At the r2SCAN meta-GGA level, Rb2Na2CmO4 (C2/m) shows an O 2p electron count per atom (filled states) of 5.1 and a band center ε_2p − E_VBM of occupied O states of -1.98 eV.
According to r2SCAN meta-GGA, the Rh-Zn-In compound Rh5ZnIn4 (P4/mmm) has a Rh 4d electron count per atom (filled states) of 8.5, a Rh 4d-band center vs. EF (occupied states) of -2.49 eV, a Zn 3d electron count per atom (filled states) of 10, a Zn 3d-band center vs. EF (occupied states) of -7.07 eV, an In 5s electron count per atom (filled states) of 1.0 and an In 5s-band center vs. EF (occupied states) of -7.04 eV.
According to r2SCAN meta-GGA, the La-Mg-Co-Pt compound La2Mg4CoPt (Amm2) has a Pt 5d electron count per atom (filled states) of 9.2 and a Pt 5d-band center vs. EF (occupied states) of -3.53 eV.
At the r2SCAN meta-GGA level, rubidium protactinium plutonium oxide (RbPaPuO6) (Imma) shows a Rb 4p electron count per atom (filled states) of 6.0, a band center ε_4p − E_VBM of occupied Rb states of -10.63 eV, a Pa 6d electron count per atom (filled states) of 1.5, a band center ε_6d − E_VBM of occupied Pa states of -3.86 eV, a Pa 5f electron count per atom (filled states) of 1.5 and a band center ε_5f − E_VBM of occupied Pa states of -2.62 eV.
According to r2SCAN meta-GGA, Ti4SnS8 (R-3m) has a Ti 3d electron count per atom (filled states) of 2.7, a Ti 3d-band center vs. EF (occupied states) of -3.49 eV, a Sn 5s electron count per atom (filled states) of 1.8, a Sn 5s-band center vs. EF (occupied states) of -6.30 eV, a Sn 5p electron count per atom (filled states) of 1.5 and a S 3p electron count per atom (filled states) of 4.6.
According to r2SCAN meta-GGA, calcium magnesium fluoride (CaMgF4) (P4/nbm) has a F 2p electron count per atom (filled states) of 5.8 and a band center ε_2p − E_VBM of occupied F states of -1.21 eV.
At the r²SCAN+U level, Ba2YCu3O6F (Pmmm) shows a Ba 5p electron count per atom (filled states) of 5.9, a band center ε_5p − E_VBM of occupied Ba states of -11.14 eV, an Y 4d electron count per atom (filled states) of 1.2, a band center ε_4d − E_VBM of occupied Y states of -3.26 eV, a Cu 3d electron count per atom (filled states) of 9.2 and a band center ε_3d − E_VBM of occupied Cu states of -3.90 eV.
At the r²SCAN+rVV10 level, thallium calcium indium iodide (Tl3CaIn3I8) (R-3m) shows a Tl 6s electron count per atom (filled states) of 2.0, a band center ε_6s − E_VBM of occupied Tl states of -4.68 eV, a Tl 6p electron count per atom (filled states) of 1.0, an In 5s electron count per atom (filled states) of 1.9, a band center ε_5s − E_VBM of occupied In states of -2.93 eV and an In 5p electron count per atom (filled states) of 1.0.